Computed values

tetragonal AgBaFTe (space group P4/nmm) was studied in G0W0 with spin-orbit coupling, where its calculated Eg equals 2.61 eV.
Within phonons at Γ and the response to a field (r²SCAN), orthorhombic AIS is found to have an AMSET input static dielectric constant ε0 of 9.4 and an effective polar optical phonon energy ħω_po of 33 meV.
Within r2SCAN, cubic TiV3 (space group Fm-3m) is found to have a ρ_calc of 5.59 g cm⁻³, an energy relative to competing phases of 22 meV/atom, an E_coh per atom of 4.67 eV per atom and a density of states at the Fermi level of 1.18 per eV per atom.
Within PBEsol, tetragonal N5Ti4 (space group I4/m) is found to have a logarithmically averaged phonon energy ħω_log of 32.3 meV, a defect-free London length λL of 67 nm, a ξ_clean of 89 nm, a superconducting gap variation over the Fermi surface of 122 % and a λ⟨ω²⟩ of 1092 meV².
monoclinic CaTe4Y2 (space group P2/m) was studied in DD-RSH-CAM with spin-orbit coupling, where its calculated Eg equals 1.23 eV.
Within HSE06, Ag2GeO3 (space group P212121) is found to have a formation energy per atom of -0.89 eV per atom.
Within r2SCAN, the (102) orthorhombic In8O14Si surface (space group Pmc2_1) is found to have a surface energy γ of 0.82 J m⁻².
Within r2SCAN, corundum-type vanadium(III) oxide (remark: the magnetic order is undecided) is found to have a magnetic moment per atom of 0.00 μB/atom.
orthorhombic CFe2SiTh (space group Cmcm) was studied in r2SCAN, where its atomic volume equals 14.9 Å3/atom.
Within r2SCAN, CdNb2O6 (space group Pbcn) is found to have a bulk modulus B of 143 GPa.
orthorhombic disilver trioxide (Ag2O3) (space group Fdd2) was studied in r²SCAN, from the elastic constants, where its polycrystalline P-wave velocity VP equals 4.57 km s⁻¹, its transverse elastic wave velocity vt of the polycrystalline material equals 2.35 km s⁻¹ and its elastic Debye temperature equals 329 K.
Within AMSET without the carriers' screening of phonons (r²SCAN's bands fitted to HSE06's, with spin-orbit coupling), wurtzite-derived N3PZn2 is found to have a μh (AMSET, 600 K) of 10 cm²/Vs, an AMSET-calculated p-type power factor maximized over carrier concentration at 600 K of 12.4 μW/(cm K²), an AMSET-predicted Seebeck coefficient α at nh = 10¹⁹ cm⁻³ and T = 600 K of 452 uV/K, a figure of merit zT at 600 K and optimal hole doping, using an assumed value of κl of 0.49, a hole drift mobility along the second-best axis at T = 600 K from AMSET of 11 cm²/Vs and a polar optical phonon scattering rate of holes in the pure crystal at 600 K of 165.2 per ps.
the (100) orthorhombic Hg4SSe3 surface (space group Pmn2_1) was studied in r²SCAN+rVV10 (remark: perhaps lowered by a distortion), where its surface energy γ equals 0.29 J m⁻².
Y2TeS2 (space group Pnma) was studied in HSE06, where its magnetic moment per atom equals 0.00 μB/atom.
Within Boltzmann equation in r²SCAN+U, cubic O4SiV2 (space group Fd-3m) (remark: without scattering by spins) is found to have a r2SCAN+U Boltzmann-transport phonon thermal conductivity anisotropy factor (highest/lowest direction) at T = 300 K of 1.00, a r2SCAN+U BTE phonon thermal conductivity κph in the direction of poorest heat conduction at 300 K of 39.59 W/m-K and a κl,avg at T = 300 K from r²SCAN+U of 39.59 W/m-K.
Within r2SCAN, K3NdSb2O6 (space group P-3m1) is found to have a bulk modulus B of 42 GPa.
Within G₀W₀@r²SCAN, monoclinic GeScTe3 (space group P2_1/m) is found to have a hot-electron lifetime at 2 eV (G0W0) of 8.7 fs, a G0W0 electron inelastic scattering length at 2 eV of 1.4 nm, a G0W0 electron inelastic scattering length at 5 eV of 0.5 nm, a quasihole lifetime at 2 eV from one-shot GW of 2.7 fs and a hot-hole inelastic mean free path λh at 2 eV from one-shot GW of 0.8 nm.
Within r2SCAN, rhombohedral AgO2Sm (space group R-3m) is found to have a ρ_calc of 6.78 g cm⁻³ and an energy relative to competing phases of 12 meV/atom.
Within phonons alone in r²SCAN, at 300 K, Hf2MoAl3 (space group R-3m) is found to have a r2SCAN electron mean free path at 300 K of 4.4 nm.
double perovskite lanthanum magnesium titanate was studied in Boltzmann equation in the hybrid HSE06, where its HSE06 BTE fraction of phonon thermal conductivity arising from intermode tunneling at 300 K equals 12.45 %, its ratio of largest to smallest principal lattice thermal conductivity at 300 K from the phonon Boltzmann equation at the HSE06 level equals 1.26, its HSE06 lattice thermal conductivity along the least conductive direction at 300 K equals 3.86 W/m-K, its mean relative phonon linewidth at 300 K (BTE, HSE06) equals 3.12 % and its average κL at 300 K (HSE06, BTE) equals 4.36 W/m-K.
The (010) surface of HoCd3Pb (space group Cmmm) was studied in r2SCAN, where its work function equals 3.88 eV.
Within r²SCAN+U+rVV10, orthorhombic ScTe2 (space group Immm) (remark: without scattering by electrons; metallic, and in good metals electrons carry most of the heat; the lattice part leaves out scattering by electrons, so may be too high) is found to have an electronic thermal conductivity at 300 K from the Wiedemann–Franz law (r2SCAN) of 18.00 W/m-K, an a-axis lattice thermal conductivity κ_lat at 300 K (r2SCAN+U, phonon BTE) of 3.19 W/m-K, a κ_lat,b (300 K, BTE, r²SCAN+U) of 2.51 W/m-K, a κL along c at 300 K (r2SCAN+U, phonon BTE) of 2.54 W/m-K, a directionally averaged isotopically pure lattice thermal conductivity κ_lat at 300 K from the Boltzmann transport equation with r²SCAN+U of 2.78 W/m-K and a largest principal value of the r2SCAN+U BTE lattice thermal conductivity tensor at 300 K of 3.19 W/m-K.
Within r²SCAN+rVV10, wurtz-stannite copper zinc silicon sulfide is found to have a lowest exciton binding energy including phonon screening of 0.0421 eV, a lowest-exciton radius r_exc including lattice polarization of 19.4 angstrom, a relative decrease in exciton binding energy from phonon screening (lowest exciton, direct or indirect) of 31 % and a phonon energy ħω below which 90% of the lattice screening arises of 67 meV.
orthorhombic Ga2La3Zn3 (space group Cmcm) was studied in r2SCAN, where its calculated Eg equals 0.00 eV.
Within r²SCAN+rVV10 with the gap of HSE06, with independent particles, trigonal GePb2Se2Te (space group P3m1) is found to have an optical constant k of the film at 193 nm of 1.52 and a film refractive index at 193 nm of 1.05.
cubic IrMg2Sn (space group F-43m) was studied in r2SCAN, where its formation energy per atom equals -0.26 eV per atom.
Within r2SCAN, hexagonal Ga3Mn5 (space group P6_3/mcm) is found to have a shear modulus μ of 63 GPa and an elastic modulus (E) of 153 GPa.
Within r2SCAN, tetragonal N5Ti8 (space group P-4m2) is found to have a magnetic moment per atom of 0.00 μB/atom.
LuAM (LuAM) was studied in r2SCAN, where its formation energy per atom equals -3.66 eV per atom.
rhombohedral Pd3Se2 (space group R32) was studied in isotropic Eliashberg theory in r²SCAN, where its Tc (isotropic Migdal–Eliashberg) equals 0.0 K.
Within r2SCAN, rhombohedral C2N2TaZr3 (space group R-3m) is found to have a r2SCAN plasma frequency of 6.70 eV, a r2SCAN resistivity of a square wire of width 8 nm at 300 K of 29.9 micro-ohm cm, a phonon-limited electrical resistivity at 77 K from the Ziman formula of 1.86 micro-ohm cm, a r2SCAN Drude scattering time τ at 300 K of 5.8 fs, a phonon-limited temperature coefficient of resistivity α (r2SCAN, 300 K) of 0.434 % per K and a resistivity anisotropy ρ_max/ρ_min (r2SCAN) of 1.09.
Within HSE06, wurtzite-derived MoN4Zn3 is found to have a formation energy per atom of -0.23 eV per atom.